Within DFT (LDA), a (100) slab of GaAl2NAs2 (Imm2) (3.8 Å film) is found to have an IP of 5.75 eV.
Within PBE+D3(BJ), a 2D sheet of VSn2SSe5 (Cm) (1 layer) is found to have a mean nearest-neighbour (NN) spacing of 2.506 Å, a thickness t measured between outermost atomic centres of 3.055 Å, a lattice constant a of 6.470 Å and a lattice constant b of 11.26 Å.
NaScAg2AsP (P321) was studied in PET-MAD-S 1.6 (machine-learned potential), where its incompressibility equals 65 GPa.
Within DFT-PBEsol, a (11-20) slab of Al2NP (R3m) (8.6 Å film) is found to have an IP of 5.00 eV.